{"formula": "TeSeO4", "sg": "Cc", "xc": "AFQMC on cohesion (against r2SCAN+rVV10)", "ΔE_coh (AFQMC − DFT) [eV/atom]": -0.17}
{"formula": "Cu3NiO4", "sg": "#2", "xc": "r2SCAN+U", "formation energy [eV/atom]": -0.91}
{"formula": "Mg4Mn3Ga3Ge2", "sg": "#187", "xc": "r2SCAN", "formation energy [eV/atom]": -0.03}
{"formula": "Ti5Ge", "sg": "#12", "case": "no spin", "xc": "r2SCAN", "formation energy [eV/atom]": -0.27}
{"formula": "TlRuO3", "sg": "R-3", "xc": "HSE06", "magnetization M [μB/atom]": 0.00}
{"formula": "SrTi2H6", "sg": "#194", "xc": "r2SCAN", "formation energy [eV/atom]": -0.51}
{"formula": "GeSeS2", "sg": "R-3", "xc": "HSE06", "calculated bandgap energy [eV]": 2.75}
{"formula": "ordered Cs1.75K0.25TlMnBr3Cl3", "sg": "#8", "xc": "r2SCAN+rVV10", "theoretical density [g/cc]": 4.39, "energy relative to competing phases [meV atom⁻¹]": 55, "cohesive energy [eV/atom]": 3.18}
{"formula": "FePtGa", "sg": "P63/mmc", "xc": "r2SCAN", "energy of the lowest non-altermagnetic order relative to the lowest altermagnetic order [meV per magnetic atom]": -311.7}
{"formula": "K5HfO3N", "sg": "#2", "xc": "r2SCAN", "magnetization M [μB/atom]": 0.00}
{"formula": "ZnGaAsS", "sg": "#160", "case": "light: 638, lifetime: 1, gap: HSE06, bands: semilocal", "xc": "AMSET (on r2SCAN's bands)", "μ_n in the cell [cm2/V·s]": 915.0, "μ_p in the cell [cm2/V·s]": 221.6}
{"formula": "CoFeIn2GaO7", "sg": "#186", "xc": "r2SCAN+U", "magnetization M [μB/atom]": 0.00}
{"formula": "FeCo5Pd2N2", "sg": "I4/mmm", "xc": "r2SCAN", "volume [Å³ per atom]": 11.0}
{"formula": "infinite-layer SrFeO2", "sg": "P4/mmm", "xc": "r2SCAN+U", "magnetization M [μB/atom]": 0.00}
{"formula": "LaGaAl", "sg": "#191", "case": "(0001) surface", "xc": "r2SCAN", "surface energy [J m⁻²]": 1.27}
{"formula": "Pb3YBiSe3", "sg": "Pm-3m", "xc": "r2SCAN+rVV10", "magnetization M [μB/atom]": 0.00}
{"formula": "Fe21Ti9O40", "sg": "P1", "xc": "r2SCAN+U", "volume [Å³ per atom]": 11.1}
{"formula": "3R-NbSe2", "sg": "R3m", "xc": "r2SCAN+rVV10", "theoretical density [g/cc]": 6.17, "energy relative to competing phases [meV atom⁻¹]": -47, "cohesive energy [eV/atom]": 5.07, "electronic DOS g(E_F) [per eV per atom]": 0.36, "experiment": "NbSe2 (P63/mmc): density 6.28 g/cm³"}
{"formula": "C28H26O2N8S16", "sg": "#2", "xc": "HSE06+D3", "calculated E_g^dir [eV]": 1.83, "theoretical density [g/cc]": 1.66}
{"formula": "zinc aluminum selenide (ZnAl2Se4)", "sg": "#164", "xc": "r2SCAN", "K_0 [GPa]": 50, "experiment": "ZnAl2Se4 (defect chalcopyrite, I-4): bulk modulus 43.7 GPa (second-order Birch-Murnaghan fit, high-pressure X-ray diffraction)"}
{"formula": "Co3Ge", "sg": "Fm-3m", "xc": "r2SCAN", "calculated bandgap energy [eV]": 0.00}
{"formula": "NaCaCo2N2", "sg": "P42/nnm", "xc": "r2SCAN", "theoretical density [g/cc]": 3.99, "energy relative to competing phases [meV atom⁻¹]": 46, "cohesive energy [eV/atom]": 4.06, "electronic DOS g(E_F) [per eV per atom]": 0.49}
{"formula": "IrOs2O6", "sg": "P42/mnm", "xc": "PBEsol", "K_0 [GPa]": 305}
{"formula": "Ru2AgGe", "sg": "Amm2", "xc": "r2SCAN", "theoretical density [g/cc]": 10.85, "energy relative to competing phases [meV atom⁻¹]": 88, "cohesive energy [eV/atom]": 4.88, "electronic DOS g(E_F) [per eV per atom]": 0.40}